Simulation summary

Task: estimate the rev-vdW-DF2 result for the elementary step H2* → 2H* on Mo(110) in the presence of 7.1 CO* per nm² (1.12 nm² cell).
Answer: d_TS(H–H) of the breaking bond 1.09 Å, ν_imag of the transition state (magnitude, slab frozen) 863 cm⁻¹, transition-state net Bader charge of the adsorbate -0.29 e and ΔZPE‡ (forward) -0.10 eV

Task: estimate the DFT-r2SCAN result for the CsCl-type NiAl(110) / 6.9 O atoms per nm² / CsCl-type NiAl(110) junction (listed from the bottom up, close-packed rows parallel) (remark: an idealized interface).
Answer: Bader charge transfer per unit area, O (positive when the O donates electrons) -12.5 e/nm²